DFT results

Calculations on Zr<sub>3</sub>Nb<sub>3</sub>Ir<sub>2</sub> (No. 25) (shear strain of +1.12% between the [100] and [001] directions) with SOGGA11 yield a computed band gap of 0.00 eV.

Calculations on AgPSe (No. 62) (-1.6% biaxial strain parallel to (001)) with PBEsol yield a DOS within ~0.4 eV of E<sub>F</sub> of 0.144 states/eV per atom, a strain energy per atom of 2.512 meV per atom and a mean biaxial stress (tension positive) of -1.118 GPa.

Calculations on Ta<sub>2</sub>VRu<sub>3</sub> (No. 194) with MACE-MPA-0 (machine-learned potential) yield a bulk elastic modulus of 272 GPa.

With PBEsol, we obtain for ZrCo<sub>6</sub>Pt<sub>4</sub>Si<sub>2</sub> (No. 187) a ΔE<sub>f</sub> of -0.29 eV atom⁻¹.

Calculations on MgSc<sub>5</sub>Mn<sub>3</sub>Ni<sub>3</sub> (No. 44) with r²SCAN yield a DOS within ~0.4 eV of E<sub>F</sub> of 0.826 states/eV per atom, a spin polarization near the Fermi level of -22.67 % and a largest local spin magnetic moment μ<sub>spin</sub> of 4.190 μ_B.

With evGW@r²SCAN, we obtain for CuNCO (P21/m) (+1.5% biaxial strain in the (001) plane) a computed smallest valence-to-conduction band gap at the same k-point of 5.830 eV.

Calculations on C15 ZrCr2 (Fd-3m) (-1.5% biaxial strain in the (111) plane) with PET-OMAD-S (machine-learned potential) yield a strain energy per atom of 3.335 meV per atom and a mean biaxial stress (tension positive) of -2.522 GPa.

With MACE-MPA-0 (machine-learned potential), we obtain for NbMoTi2O8 (C222) a V/N of 13.0 Å³/atom.

With PBEsol, we obtain for Fe<sub>3</sub>Ir (No. 194) (-1.5% biaxial strain parallel to (0001)) a DOS within ~0.2 eV of E<sub>F</sub> of 1.178 states/eV per atom, a strain energy per atom of 12.15 meV per atom and a mean biaxial stress (tension positive) of -11.92 GPa.

With AM05, we obtain for Ti<sub>2</sub>MoGe<sub>2</sub>Si<sub>4</sub> (No. 21) (-0.75% biaxial strain parallel to (100)) a computed band gap of 0.00 eV.

Calculations on SrPtS<sub>2</sub>O (No. 63) with HISS+SOC yield a V/N of 19.6 Å³/atom.

Calculations on C<sub>4</sub>H<sub>8</sub>N<sub>2</sub>OS (No. 14) with rVV10 yield a wavenumber of the lowest-lying optical phonon at the Brillouin zone centre (negative if imaginary) of 32.03 cm⁻¹.

With SevenNet-0 (machine-learned potential), we obtain for Ru<sub>7</sub>Al (No. 225) a polycrystalline longitudinal sound velocity of 5.036 km/s, a polycrystalline shear wave velocity of 0.928 km/s and a Θ<sub>D</sub> (elastic) of 131.7 K.

With BEEF-vdW, we obtain for CaZrSO<sub>6</sub> (No. 149) a bulk elastic modulus of 104 GPa.

Calculations on MnIrZn4 (Immm) with HSE12 (remark: not the ground state) yield a DOS within ~0.2 eV of E<sub>F</sub> of 0.170 states/eV per atom, a spin polarization near the Fermi level of 20.91 % and a largest local spin magnetic moment μ<sub>spin</sub> of 4.379 μ_B.

Calculations on Ba<sub>2</sub>Li<sub>2</sub>HfS<sub>5</sub> (No. 12) with PBEsol yield a Θ<sub>D</sub> (elastic) of 281.9 K and a hole conductivity effective mass (directional harmonic mean) of 0.651 mₑ.

With r²SCAN, we obtain for W<sub>2</sub>Ru<sub>6</sub>SiGe<sub>3</sub> (No. 107) a ΔE<sub>f</sub> of -0.20 eV atom⁻¹.

With WC, we obtain for BaSr<sub>2</sub>Sc<sub>4</sub>O<sub>9</sub> (No. 166) a computed band gap of 2.73 eV.

With PBEsol, we obtain for AgAuPbO<sub>2</sub> (No. 15) a hole conductivity effective mass (directional harmonic mean) of 0.514 mₑ, a G<sub>H</sub> of 14.88 GPa, a polycrystalline Young's modulus (Hill) of 40.94 GPa, a Hill-averaged Poisson ratio of 0.376 and a polycrystalline longitudinal sound velocity of 2.668 km/s.

Calculations on Mo<sub>3</sub>TaC<sub>2</sub>N<sub>2</sub> (No. 166) with PBEsol+DMFT yield a maximum dynamically screened moment of a d shell in the paramagnetic state of 0.219 μ_B, a largest equal-time local magnetic moment of any d shell of 1.744 μ_B and a quasiparticle mass enhancement factor m*/m<sub>b</sub> of 1.169.

Calculations on CaCuFeGe<sub>2</sub> (No. 119) (+2.4% equibiaxial strain in (001), other strain components zero) with MN15-L (remark: not the ground state) yield a DOS within ~0.2 eV of E<sub>F</sub> of 0.433 states/eV per atom, a spin polarization near the Fermi level of -32.85 % and a largest local spin magnetic moment μ<sub>spin</sub> of 3.139 μ_B.

With LDA, we obtain for LaGeBi<sub>2</sub> (No. 123) a ΔE<sub>f</sub> of -0.51 eV atom⁻¹.

Calculations on Co2Pt2Cu3 (R3m) with MACE-MPA-0 (machine-learned potential) yield a G<sub>H</sub> of 69.60 GPa, a polycrystalline Young's modulus (Hill) of 184.7 GPa, a c<sub>11</sub> of 317.5 GPa, a c<sub>12</sub> of 142.3 GPa, a c<sub>13</sub> of 101.2 GPa and a c<sub>33</sub> of 284.0 GPa.

Calculations on Mn<sub>2</sub>FeGa (No. 123) with MS2 yield a ΔE<sub>f</sub> of -0.17 eV atom⁻¹.